{"compound": "Ca4Rh7P6", "space_group": "Im-3m", "method": "a learned potential, quasi-harmonic to first order, on a structure that the potential relaxed and DFT didn't", "αL (directional avg., 300 K, ML potential) [10⁻⁶/K]": 11.4, "average coefficient of linear thermal expansion between 300 and 1000 K from a machine-learned interatomic potential [10⁻⁶/K]": 12.2, "average Grüneisen parameter at 300 K from a machine-learning potential": 1.93, "MLIP-predicted isochoric thermal pressure coefficient at 300 K [MPa/K]": 4.58, "MLIP-predicted coefficient of thermal expansion αa at 300 K [10⁻⁶/K]": 11.4, "αb (300 K, MLIP) [10⁻⁶/K]": 11.4}
{"compound": "LaRuGeO", "space_group": "P4/nmm", "method": "linear response in PBEsol", "electron-phonon interaction constant λ": 0.60}
{"compound": "lithium fluoride (LiF)", "space_group": "P6_3/mmc", "method": "r2SCAN meta-GGA", "ρ [g/cm3]": 2.31, "energy relative to the most stable decomposition products [meV per atom]": 25, "energy of cohesion [eV/atom]": 4.37, "experiment": "LiF (Fm-3m): density 2601 kg/m³, or 2.601 g/cm³ (298 K), cohesive energy 854.33 kJ/mol (298 K)"}
{"compound": "KF3", "space_group": "R-3m", "method": "HSE06 hybrid DFT", "ion-clamped dielectric constant": 1.95, "minimum optical phonon frequency at q = 0 [cm^-1]": 30, "highest zone-centre vibrational frequency including the LO shift [cm^-1]": 635}
{"compound": "K2UTiO6", "space_group": "Fm-3m", "method": "r²SCAN, of the electrons alone, at long wavelengths", "index of refraction": 2.369, "Δn": 0.000}
{"compound": "Rb2Hf2SnO7", "space_group": "P-1", "method": "r2SCAN meta-GGA", "formation energy per atom [eV/atom]": -2.74}
{"compound": "CaHgIn6", "space_group": "Fm-3m", "method": "r2SCAN meta-GGA", "volume per atom [Å^3/atom]": 25.9}
{"compound": "TlInAs6P8", "space_group": "Pnma", "system": "temperature: 300", "method": "Boltzmann equation in PET-MAD, on a structure that the potential relaxed and DFT didn't", "average phonon thermal conductivity at 300 K from Boltzmann transport with an ML potential [W m-1 K-1]": 1.32, "largest principal value of the lattice thermal conductivity tensor at 300 K (machine learning interatomic potential, phonon BTE) [W m-1 K-1]": 2.83, "smallest principal value of the MLIP-based BTE lattice thermal conductivity tensor at 300 K [W m-1 K-1]": 0.55, "κL anisotropy (max/min) at 300 K from the phonon BTE with an ML potential": 5.11, "average lattice thermal conductivity without isotope scattering at 300 K from the Boltzmann transport equation with a machine-learned interatomic potential [W m-1 K-1]": 1.32, "phonon ⟨Γ/ω⟩ at 300 K (MLIP, BTE) [%]": 1.3}
{"compound": "PrBr3", "space_group": "P63/m", "method": "PBEsol, fully quasi-harmonic", "direction-averaged CLTE (PBEsol, full QHA, T = 300 K) [10⁻⁶/K]": 22.5}
{"compound": "AlBO3", "space_group": "R-3c", "method": "r²SCAN with independent particles and HSE06's gap", "Vd": 74.3}
{"compound": "TaNb", "space_group": "Cmmm", "method": "isotropic Eliashberg theory in PBEsol", "superconducting Tc within the isotropic approximation to Eliashberg theory [K]": 10.9}
{"compound": "Ra2Pt", "space_group": "Fd-3m", "method": "GGA-PBEsol", "logarithmic average phonon frequency ω_log [meV]": 5.3, "λ⟨ω²⟩ [meV²]": 12}